| Crystal | Space group | Theory | Remark | Result |
|---|---|---|---|---|
| Mn-Fe-Al compound Mn$_2$Fe$_5$Al | P4/mmm | r²SCAN | - | largest atom-resolved magnetic moment 3.71 μ_B; magnetization 1.30 T; magnitude of the spin polarization at the Fermi level 61 % |
| barium chromium niobium oxide Ba$_2$CrNbO$_6$ | P6$_3$/mmc | r²SCAN+U | without scattering by spins | lattice thermal conductivity along the a axis at room temperature from the Boltzmann transport equation with r2SCAN+U 5.24 W/mK; b-axis lattice thermal conductivity κ$_l$ at room temperature from Boltzmann transport theory at the r²SCAN+U level 5.24 W/mK; κ$_{ph}$ ∥ c (300 K, BTE, r2SCAN with Hubbard U) 4.86 W/mK; lattice thermal conductivity along the most conductive direction at room temperature (BTE, r2SCAN+U) 5.24 W/mK; orientation-averaged κ$_{ph}$ at room temperature with all elements monoisotopic (Boltzmann transport, r2SCAN with a Hubbard U correction) 5.17 W/mK |